Computed values

formula	space group	system	method	remark	result
Mo<sub>2</sub>FeRbO<sub>8</sub>	#147	-	DFT-PBEsol	not the ground state	lattice constant a 5.693 Å; lattice constant c 7.456 Å; density 3.660 g/cm³; mean distance to the nearest neighbour 1.881 Å; shortest distance between two atoms 1.725 Å
GaCuNiSr	#160	Zn<sub>Cu</sub> center, on 1 of 8 sublattice sites	DFT (r2SCAN)	-	lattice constant a 4.199 Å; lattice constant c 15.81 Å; mean distance from the doped site to its 6 nearest neighbours 2.510 Å; change in volume per atom 0.604 %
Cu4CoSi2S7	C2	-	DFT (r2SCAN)	not the ground state	lattice constant a 11.56 Å; lattice constant b 5.248 Å; lattice constant c 8.154 Å; density 4.028 g/cm³; mean distance to the nearest neighbour 2.189 Å; β of the conventional cell 98.23 °
powellite (MoCaO<sub>4</sub>)	-	Fe<sub>Ca</sub> center, on 1 of 4 sublattice sites	hybrid DFT (HSE06)	-	lattice constant a 5.190 Å; lattice constant c 11.22 Å; mean distance from the doped site to its 8 nearest neighbours 2.372 Å; change in volume per atom -3.991 %
Ni<sub>5</sub>PdPt<sub>2</sub>	#160	Ag<sub>Ni</sub> center (site 1 of 5), 5% Ag-doped	DFT-PBEsol	-	lattice constant a 2.644 Å; lattice constant c 49.80 Å; mean distance from the doped site to its 12 nearest neighbours 2.636 Å; change in volume per atom 1.407 %
Ga<sub>3</sub>Zn<sub>6</sub>Sr<sub>2</sub>	-	(10-10) film, ~13 Å thick, indexed on the ordered crystal's axes	DFT-PBEsol	-	lattice constant a 4.205 Å; lattice constant b 7.693 Å; mean distance to the nearest neighbour 2.650 Å; height between the outermost atoms 11.71 Å
Pt<sub>2</sub>CoV	#123	-	DFT-PBEsol	-	lattice constant a 3.758 Å; lattice constant c 3.722 Å
Al<sub>2</sub>Ga<sub>2</sub>NP<sub>3</sub>	#1	-	DFT (r2SCAN)	-	lattice constant a 3.663 Å; lattice constant b 6.367 Å; lattice constant c 6.372 Å